Computed values

ωB97M-V//ωB97X-D3(BJ) predicts that the gas-phase EI fragmentation CH2FBr + e⁻ → [CHFBr]⁺ + H + 2e⁻ has a thermochemical threshold energy at 0 K of 12.45 eV.
CCSD(T)//ωB97X-D3(BJ) gives the gas-phase dissociative electron attachment e⁻ + MoO2Br2 → MoOBr2 + O⁻ (remark: not checked against measurements; some of this molecule's thresholds have a large triples correction) a thermochemical threshold energy at 0 K of 4.75 eV.
B2GP-PLYP-D3(BJ)//ωB97X-D3(BJ) gives the gas-phase ion-pair formation e⁻ + Si(NMe2)3(OMe) → Si(NMe2)3⁺ + OCH3⁻ + e⁻ (remark: not checked against measurements) a thermochemical threshold energy at 0 K of 8.48 eV.
B2GP-PLYP-D3(BJ)//ωB97X-D3(BJ) gives the gas-phase dissociative ionization e⁻ + MoCl2(OEt) → MoCl2⁺ + OEt + 2 e⁻ (remark: not checked against measurements; a structure keeps a stray imaginary mode) a thermochemical threshold energy at 0 K of 12.57 eV.
B2GP-PLYP-D3(BJ)//ωB97X-D3(BJ) gives the process e⁻ + IrCl(CO)2 → IrCl(CO)⁻ + CO (DEA, gas phase) (remark: not checked against measurements) a thermochemical threshold energy at 0 K of -0.65 eV.
PBE0-D3(BJ)//ωB97X-D3(BJ) gives the loss of H⁻ from CoH(CO)2 on gas-phase electron attachment to leave neutral Co(CO)2 (remark: not checked against measurements; the double hybrid and the other functionals disagree) a thermochemical threshold energy at 0 K of 1.57 eV.
PBE0-D3(BJ)//ωB97X-D3(BJ) gives the gas-phase dissociative ionization e⁻ + PO(OMe)2 → PO(OMe) + OCH3⁺ (rearranged) + 2 e⁻ (remark: not checked against measurements) a thermochemical threshold energy at 0 K of 9.25 eV.
r²SCAN-D4//ωB97X-D3(BJ) gives the SiH(SiH3)2⁻ + H dissociation channel of electron attachment to an isolated Si3H8 molecule (remark: not checked against measurements) a thermochemical threshold energy at 0 K of 1.41 eV.
ωB97M-V//ωB97X-D3(BJ) gives the gas-phase dissociative ionization e⁻ + SiMe3(NEtMe) → SiMe3⁺ + NEtMe + 2 e⁻ (remark: not checked against measurements) a thermochemical threshold energy at 0 K of 10.15 eV.
B2GP-PLYP-D3(BJ)//ωB97X-D3(BJ) predicts that the gas-phase ion-pair formation e⁻ + ReO3H → ReO2H⁺ + O⁻ + e⁻ (remark: not checked against measurements) has a thermochemical threshold energy at 0 K of 14.67 eV.
CCSD(T)//ωB97X-D3(BJ) predicts that the gas-phase dissociative electron attachment e⁻ + SO2Br → SOBr + O⁻ (remark: not checked against measurements) has a thermochemical threshold energy at 0 K of 2.30 eV.
PBE0-D3(BJ)//ωB97X-D3(BJ) predicts that the gas-phase dissociative electron attachment e⁻ + AlH2(OtBu) → AlH(OtBu) + H⁻ (remark: not checked against measurements) has a thermochemical threshold energy at 0 K of 2.77 eV.
ωB97M-V//ωB97X-D3(BJ) gives the gas-phase ion-pair formation e⁻ + Pt(MeCp)Me → Pt(MeCp)⁺ + CH3⁻ + e⁻ (remark: not checked against measurements; a ground state's spin is unsure) a thermochemical threshold energy at 0 K of 9.53 eV.
r²SCAN-D4//ωB97X-D3(BJ) gives the gas-phase ion-pair formation e⁻ + SnH3(NEt2) → SnH2(NEt2)⁺ + H⁻ + e⁻ (remark: not checked against measurements) a thermochemical threshold energy at 0 K of 8.70 eV.
PBE0-D3(BJ)//ωB97X-D3(BJ) predicts that the gas-phase dissociative ionization e⁻ + MgH(NH2) → Mg(NH2) + H⁺ + 2 e⁻ (remark: not checked against measurements) has a thermochemical threshold energy at 0 K of 16.44 eV.
B2GP-PLYP-D3(BJ)//ωB97X-D3(BJ) predicts that the gas-phase dissociative electron attachment e⁻ + Ir(thd)(CO)2 → Ir(CO)2⁻ + thd (thd: 2,2,6,6-tetramethyl-3,5-heptanedionato) (remark: not checked against measurements) has a thermochemical threshold energy at 0 K of 2.55 eV.